bare Ru(0001), surface Ru atom (bonded to 9 Ru, and to Al of the adsorbate; level with the adsorbate-free surface's top heavy atom; one of 3 alike) beside reacted AlMe3 (split into CH3Al (on Ru) and 2 × CH3 (on Ru)), coverage 0.99 per nm² / r2SCAN on r2SCAN+rVV10 geometries (remark: other products may be lower) / Bader effective charge of ruthenium in the ground state: -0.46 e / q_Bader(Ru) with the core hole (hole charge included): -0.67 e